HfO2:Y,V (3.12 and 3.12 cat%, respectively) in the monoclinic P21/c phase, zero stress, one Hf30YVO64 special quasirandom structure (SQS) / r²SCAN+rVV10 / Y effective coordination number: 6.8 / mean bond length around Y: 2.243 Å / Hf effective coordination number: 6.7 / mean bond length around Hf: 2.125 Å / V effective coordination number: 4.4 / mean bond length around V: 1.862 Å